RPBE//rev-vdW-DF2 run on C2H6* dissociation to 2 CH3* on CsCl-type RuSi(110) with Ru/Si termination finished: transition-state energy referenced to the vapor-phase reactant = 3.16 eV
r2SCAN+rVV10//rev-vdW-DF2 run on the reaction AlH3(N(CH3)3)* → AlH3* + N(CH3)3* on Al/Sc-terminated Al3Sc(111) precovered with 10.3 Sc per nm², 1.16 nm² cell (remark: the same calculation in rev-vdW-DF2 missed its lab check on clean surfaces' barriers; may include the slab's own magnetism; further bonds break past the saddle) finished: transition-state energy referenced to the vapor-phase reactant = -2.33 eV
rev-vdW-DF2 run on the reaction SiI3OC(CH3)(CHC(CH3)(O))* → SiI2OC(CH3)(CHC(CH3)(O))* + I* on Si-terminated PtSi(011) (axes b < a < c) (remark: this method missed its lab check; the barrier may be too low, as DFT didn't follow the whole path) finished: transition-state energy referenced to the vapor-phase reactant = -2.68 eV
RPBE//rev-vdW-DF2 run on the reaction Ni(CO)4* → Ni(CO)3* + CO* on Al/Ni-terminated NiAl(110) precovered with 4.3 C2H5 per nm², 0.94 nm² cell (remark: the layer rearranges into a higher form than its reference, and a lower one may exist) finished: transition-state energy referenced to the vapor-phase reactant = 2.99 eV
RPBE//rev-vdW-DF2 run on reaction Ir(CH2CHCHCH2)(Cp)* → Ir(CH2CHCCH2)(Cp)* + H* on Ir(111) finished: transition-state energy referenced to the vapor-phase reactant = 0.76 eV
RPBE//rev-vdW-DF2 run on I loss from TiI4* to form TiI3* and I* on the Si-terminated (111) facet of C54-type TiSi2 already bearing 17.6 Ti adatoms per nm², surface cell area 1.36 nm² finished: transition-state energy referenced to the vapor-phase reactant = -4.46 eV
r2SCAN+rVV10//rev-vdW-DF2 run on the reaction CH3CHCH2* → CH2CHCH2* + H* on Rh(111) precovered with 4.0 CH3C per nm², 1.01 nm² cell (remark: the same calculation in rev-vdW-DF2 missed its lab check on clean surfaces' barriers; any barrier to entering the layer is left out; the slab's lower magnetic state isn't used) finished: transition-state energy referenced to the vapor-phase reactant = -0.92 eV
rev-vdW-DF2 run on surface reaction MoO2Br2_ads → MoOBr2_ads + O_ads on Mo(110) with 6.2 × 10¹⁴ cm⁻² of preadsorbed O, surface cell area 1.12 nm² (remark: this method missed its lab check on clean surfaces' barriers; the layer rearranges into a higher form than its reference, and a lower one may exist) finished: transition-state energy referenced to the vapor-phase reactant = -3.68 eV, E_TS(covered) − E_TS(clean), both relative to the gas phase = 1.40 eV
optB88-vdW//rev-vdW-DF2 run on reaction Ru(EtCp)2* → Ru(cyclo[C(CHCH3)CHCHCHCH])(EtCp)* + H* on Ru(0001) precovered with 7.5 NH per nm², surface cell area 1.59 nm² (remark: the same calculation in rev-vdW-DF2 missed its lab check on clean surfaces' barriers; any barrier to entering the layer is left out) finished: transition-state energy referenced to the vapor-phase reactant = 0.03 eV
RPBE//rev-vdW-DF2 run on splitting of surface-bound C2H4 into 2 surface-bound CH2 fragments on aluminum-terminated Al3Ti(110) finished: transition-state energy referenced to the vapor-phase reactant = 1.34 eV
optB88-vdW//rev-vdW-DF2 run on reaction Co(tmeda)Cl2* → CoCl2* + tmeda* on Co(0001), tmeda: tetramethylethylenediamine (remark: the same calculation in rev-vdW-DF2 missed its lab check; a lower path, on which other bonds change too, may exist; the barrier may be far too high, as the path may not begin at the reactant's lowest pose; it probably has a faster way to split; only an estimate, as no saddle converged) finished: transition-state energy referenced to the vapor-phase reactant = -1.21 eV
RPBE//rev-vdW-DF2 run on Si2Cl6(ads) → SiCl2SiCl3(ads) + Cl(ads) on Si-terminated CoSi2(111) finished: transition-state energy referenced to the vapor-phase reactant = 1.71 eV
RPBE//rev-vdW-DF2 run on bond scission in SiCl3N(CH3)2* yielding SiCl2N(CH3)2* + Cl* on hexagonal MoSi2(10-11) terminated by Si atoms (remark: the saddle is mainly another motion than the bond's breaking) finished: transition-state energy referenced to the vapor-phase reactant = 1.56 eV
RPBE//rev-vdW-DF2 run on dissociation of adsorbed CH3I into adsorbed CH3 and I on Cu(111) finished: transition-state energy referenced to the vapor-phase reactant = 0.88 eV
RPBE//rev-vdW-DF2 run on the reaction cyclo[C(CH2CH3)CH2CH2CH2CH]* → cyclo[C(CH2CH3)CH2CH2CHCH]* + H* on Al/Ir-terminated IrAl(110) finished: transition-state energy referenced to the vapor-phase reactant = 0.97 eV
r2SCAN+rVV10//rev-vdW-DF2 run on AlH2I* → AlH2* + I* on Al/Rh-terminated RhAl(110) (remark: the same calculation in rev-vdW-DF2 missed its lab check; the barrier may be far too high, as the path may not begin at the reactant's lowest pose; the saddle is mainly another motion than the bond's breaking) finished: transition-state energy referenced to the vapor-phase reactant = -2.93 eV
RPBE//rev-vdW-DF2 run on Si2Cl6* -> SiCl2SiCl3* + Cl* on IrSi(011) with Si termination, in the b < a < c setting finished: transition-state energy referenced to the vapor-phase reactant = 1.51 eV
RPBE//rev-vdW-DF2 run on the reaction CH3CH2CH2CH3* → CH3CH2CH2CH2* + H* on Si-terminated NbSi2(10-12) (remark: the surface itself rearranges) finished: transition-state energy referenced to the vapor-phase reactant = 1.65 eV
RPBE//rev-vdW-DF2 run on the reaction Al(CH3)3* → Al(CH3)2* + CH3* on Al-terminated θ-CuAl2(001) precovered with 1.6 dmap per nm², 1.83 nm² cell, dmap: 1-dimethylamino-2-propoxide (remark: the layer rearranges into a higher form than its reference, and a lower one may exist; the top lies below the separated reactants or products) finished: transition-state energy referenced to the vapor-phase reactant = 0.23 eV
RPBE//rev-vdW-DF2 run on the reaction Ni(CH2CHCH2)(Cp)* → Ni(cyclo[CCHCHCHCH])(CH2CHCH2)* + H* on Ni(111) finished: transition-state energy referenced to the vapor-phase reactant = 0.96 eV
r2SCAN+rVV10//rev-vdW-DF2 run on dissociation of SiI3N(C(CH3)(NCH(CH3)2))(CH(CH3)2)* into iPr-amd* and SiI3* on Si-terminated NiSi2(111), iPr-amd: N,N'-diisopropylacetamidinate (remark: the same calculation in rev-vdW-DF2 missed its lab check) finished: transition-state energy referenced to the vapor-phase reactant = 1.45 eV
optB88-vdW//rev-vdW-DF2 run on the reaction SiI3OC(CH3)(CHC(CH3)(O))* → SiI2OC(CH3)(CHC(CH3)(O))* + I* on Ni/Si-terminated NiSi(111) (remark: the same calculation in rev-vdW-DF2 missed its lab check; the barrier may be too low, as DFT didn't follow the whole path) finished: transition-state energy referenced to the vapor-phase reactant = -2.40 eV
r2SCAN+rVV10//rev-vdW-DF2 run on surface reaction SiCl3N(C(CH3)(NCH(CH3)2))(CH(CH3)2)(ads) → SiCl2N(C(CH3)(NCH(CH3)2))(CH(CH3)2)(ads) + Cl(ads) on CoSi(100) with Co/Si termination (remark: the same calculation in rev-vdW-DF2 missed its lab check; the slab's lower magnetic state isn't used) finished: transition-state energy referenced to the vapor-phase reactant = -0.53 eV
RPBE//rev-vdW-DF2 run on SiCl2F2(ads) → SiClF2(ads) + Cl(ads) on Si-terminated TaSi2(10-12) finished: transition-state energy referenced to the vapor-phase reactant = 1.11 eV